{"formula": "KInI3", "sg": "R3", "xc": "r²SCAN+D3(BJ)", "me* [mₑ]": 0.45}
{"formula": "tetragonal CaTiO3", "sg": "I4/mcm", "case": "-0.75% uniaxial strain along [110]", "xc": "HSE06 hybrid DFT", "remark": "doubtful", "me* [mₑ]": 0.78}
{"formula": "ZrSn2S6", "sg": "R-3, #148", "xc": "rVV10", "remark": "doubtful: the gap is so narrow that the bands may be inverted", "me* [mₑ]": 0.51}
{"formula": "cadmoselite (CdSe)", "case": "+6.75% shear, axes [11-20] and [0001]", "xc": "PBEsol+D3(BJ)", "me* [mₑ]": 0.07, "lab value": "unstrained CdSe (P63mc): electron mass 0.13 m_e (mean value)"}
{"formula": "RuBi4Br2", "sg": "I4/m, #87", "case": "(110) in-plane biaxial strain of +3%", "xc": "r²SCAN+D3(BJ)", "remark": "doubtful: the cells may differ in a second way, such as a distortion that only some of them made, so their differences needn't come from the stated change", "me* [mₑ]": 0.64}
{"formula": "orthorhombic tridymite (SiO2)", "sg": "C2221", "xc": "PBEsol+D3", "me* [mₑ]": 0.64, "lab value": "SiO2 (amorphous): electron mass 0.5 m_e (film, tunnelling effective mass, thermally grown thin oxide, Fowler-Nordheim tunnelling)"}
{"formula": "C9H5N", "sg": "P-1, #2", "case": "(010) in-plane biaxial strain of +3%", "xc": "r²SCAN+rVV10", "remark": "doubtful: the cell may not be fully relaxed", "me* [mₑ]": 2.02}
{"formula": "Pb2Cd4Se3Te3", "sg": "Cm", "case": "at 3 GPa", "xc": "HSE06 hybrid DFT", "me* [mₑ]": 0.43}
{"formula": "LiNbO3-type MgTiO3", "sg": "R3c, #161", "case": "(0001) in-plane biaxial strain of -2%", "xc": "AM05", "me* [mₑ]": 1.77}
{"formula": "alpha-Bi2O3", "sg": "P2_1/c, #14", "case": "uniaxial [100] strain of -1%", "xc": "DFT (PBEsol)", "remark": "doubtful", "me* [mₑ]": 1.08}
{"formula": "Pb2MgZnSe4", "sg": "Pm, #6", "xc": "TASK", "me* [mₑ]": 0.66}
{"formula": "CsNaZnS2", "sg": "C2/c, #15", "case": "uniaxial [100] strain of +3%, laterally clamped", "xc": "r2SCAN meta-GGA", "me* [mₑ]": 0.28}
{"formula": "CaF2", "sg": "Fm-3m", "case": "-1.5% biaxial strain in the (110) plane", "xc": "GLLB-SC", "me* [mₑ]": 0.62}
{"formula": "RaMgBiH", "sg": "P3m1, #156", "xc": "DFT (PBEsol)", "me* [mₑ]": 0.23}
{"formula": "RTP (RbTiPO5)", "xc": "r2SCAN meta-GGA", "remark": "doubtful", "me* [mₑ]": 2.41}
{"formula": "NaCl3", "sg": "R-3m, #166", "case": "uniaxial [1-100] strain of +1%, laterally clamped", "xc": "vdW-DF-cx", "me* [mₑ]": 0.73}
{"formula": "CdN6", "sg": "P2_1/c, #14", "xc": "rev-vdW-DF2", "me* [mₑ]": 3.88}
{"formula": "BeCd5Te6", "sg": "P3m1, #156", "case": "(11-20) in-plane biaxial strain of -2.4%", "xc": "DFT (PBEsol)", "me* [mₑ]": 0.09}
{"formula": "Pb2MgSe3", "sg": "Immm, #71", "case": "(001) in-plane biaxial strain of +2%", "xc": "DFT (PBEsol)", "remark": "doubtful", "me* [mₑ]": 0.18}
{"formula": "MgBeZn4Se6", "sg": "P3m1, #156", "xc": "GLLB-SC", "me* [mₑ]": 0.15}
{"formula": "2H-CuAlO2", "case": "uniaxial [11-20] strain of +1.6%", "xc": "vdW-DF-C09", "me* [mₑ]": 0.66}
{"formula": "MgCdZn2S4", "sg": "R3m, #160", "case": "(0001) in-plane biaxial strain of +0.75%", "xc": "r2SCAN meta-GGA", "me* [mₑ]": 0.20}
{"formula": "BaTlO6I", "sg": "P312, #149", "xc": "r2SCAN meta-GGA", "me* [mₑ]": 0.47}
{"formula": "Bi12HfO20", "sg": "I23, #197", "case": "(001) in-plane biaxial strain of +2.4%", "xc": "r2SCAN meta-GGA", "me* [mₑ]": 0.56}